First-principles data

Q: What does HSE06 give for w-AlN:Sc with Sc at 8.33% of cation sites (no applied stress, one SQS realization with cell contents Al44Sc4N48) (remark: the same calculation in r2SCAN+rVV10 missed its lab check)?
A: The electromechanical coupling factor kt² is 9.8 %.

Task: estimate the r2SCAN+rVV10 result for the etch step (*O)2SnF2 + H2O(g) → (*O)SnF2(OH) + *OH (H2O breaking the Sn-O back bond; once the site has reacted with 1 HF; Sn in place of the reacting Si atom; the site also has a dative bond to *OH) on α-cristobalite SiO2(101) surface with 4.9 single silanols/nm² (cell area 1.63 nm²) (remark: not checked against measurements).
Answer: reactant adsorption energy (negative if bound) -1.17 eV and product energy relative to the separated reactants -0.30 eV